Computed values

HSE06 predicts that interstitial H near the interface of SiO2 on 4H-SiC(1-100) (1.8 Å into the amorphous SiO2 from interface 1, bonded to 1 O at charge +1, bonded to 1 O at charge -1) (remark: one site in one model; shallow levels aren't counted; the H stays a proton, with its electrons on the stack's own atoms) has a trap charge state in equilibrium with EF at Ev of 4H-SiC of 1 e and a stable charge state at the CBM of 4H-SiC of -1 e.